First-principles data

Si(100)-(2×1) with two H atoms per dimer, one at each end, surface Si atom (bonded to 3 Si, and to Zr of the adsorbate; level with the adsorbate-free surface's top heavy atom) beside the adsorbed product of the step Si-H* + ZrCl4 → Si-ZrCl3* + HCl, surface coverage 0.85 nm⁻² by PBEsol ΔSCF on r2SCAN+rVV10 geometries (remark: its lab check passed, but had no case like this; the product may have lower forms) => Si 2p3/2 core-electron binding energy (CEBE) from the adsorbate-free substrate's vacuum level on a scale anchored to one measured line 103.80 eV, Si 2p3/2 chemical shift referenced to the substrate's own Si 2p3/2 line -0.20 eV